Computed values

PBEsol gives Zn4SSeTe2 (Amm2) a transverse sound velocity vt of the polycrystalline aggregate of 2.234 km/s and an elastic Debye temperature θD of 257.0 K.

PBEsol gives ZnHgBeTe3 (Imm2) a transverse sound velocity vt of the polycrystalline aggregate of 1.867 km/s and an elastic Debye temperature θD of 205.0 K.

PET-MAD-S 1.6+D3(BJ) (machine-learned potential) gives CdZn2MgTeSSe2 (Pm) a transverse sound velocity vt of the polycrystalline aggregate of 2.109 km/s and an elastic Debye temperature θD of 240.0 K.

HSE06 predicts that Al3CuPtRu (I4/mmm) has a transverse sound velocity vt of the polycrystalline aggregate of 3.349 km/s and an elastic Debye temperature θD of 467.1 K.

HSE06 gives GaLaSe2 (P2_1) a transverse sound velocity vt of the polycrystalline aggregate of 2.414 km/s and an elastic Debye temperature θD of 272.1 K.

LDA predicts that Al4GaP2As3 (I-4m2) has a transverse sound velocity vt of the polycrystalline aggregate of 3.574 km/s and an elastic Debye temperature θD of 426.4 K.

MACE-MPA-0 (machine-learned potential) gives Sc2Ba2AsP (Imma) a transverse sound velocity vt of the polycrystalline aggregate of 1.743 km/s and an elastic Debye temperature θD of 181.5 K.

PET-OMat-S (machine-learned potential) predicts that InTlMgCl4 (Cm) has a transverse sound velocity vt of the polycrystalline aggregate of 1.234 km/s and an elastic Debye temperature θD of 133.0 K.